r²SCAN+rVV10 run on orthorhombic Mo₃N₂ (Immm), (130) facet finished: E_vac − E_F = 3.95 eV
DFT-r2SCAN run on monoclinic Ca₂CoRu₃B₄ (C2), (101̄) facet, no spin finished: E_vac − E_F = 4.32 eV